DFT results

Compound, Space group, Functional, Spin moment of U [μB], experimental value
UAs2, P4/nmm, SCAN, 1.66, "ordered moment 1.6 μB (tetragonal, for U, neutron diffraction)"
UO2, Fm-3m, HSEsol, 1.69, "ordered moment 1.82 μB (for U, neutron diffraction)"